Simulation summary

[r²SCAN, harmonic] hexagonal SnNi3 (P63/mmc): phonon cutoff frequency from r2SCAN = 272 cm-1, minimum r2SCAN phonon frequency at cell-doubling zone-boundary points (negative if imaginary) = 82 cm-1, upper-to-lower edge frequency ratio of the lowest phonon band gap (r2SCAN, 1 if no gap) = 1, square root of the one-axis MSD of tin atoms at 0 K calculated with the r²SCAN functional = 0.0329 angstrom, average vibrational frequency of Sn (r2SCAN) = 152 cm-1, ⟨F⟩_Sn (r²SCAN) = 182 N/m
[r²SCAN, harmonic] monoclinic Co2Zr6N (P21/c): phonon cutoff frequency from r2SCAN = 501 cm-1, minimum r2SCAN phonon frequency at cell-doubling zone-boundary points (negative if imaginary) = 49 cm-1, upper-to-lower edge frequency ratio of the lowest phonon band gap (r2SCAN, 1 if no gap) = 1.76, harmonic vibrational heat capacity per unit volume at 298 K calculated with r2SCAN = 2.109 MJ/(m³·K)
[r²SCAN, harmonic] tetragonal Hf3Ge2 (P4/mbm): phonon cutoff frequency from r2SCAN = 244 cm-1, minimum r2SCAN phonon frequency at cell-doubling zone-boundary points (negative if imaginary) = 49 cm-1, r2SCAN upper-to-lower edge frequency ratio of the lowest phonon band gap (1 if no gap) = 1.229
[r²SCAN, harmonic] monoclinic Al2Cu2TeSe3 (C2): phonon cutoff frequency from r2SCAN = 374 cm-1, minimum r2SCAN phonon frequency at cell-doubling zone-boundary points (negative if imaginary) = 51 cm-1, upper-to-lower edge frequency ratio of the lowest phonon band gap (r2SCAN, 1 if no gap) = 1.58, square root of the one-axis MSD of copper atoms at 0 K calculated with the r²SCAN functional = 0.0538 angstrom, average vibrational frequency of Cu (r2SCAN) = 116 cm-1, ⟨F⟩_Cu (r²SCAN) = 60 N/m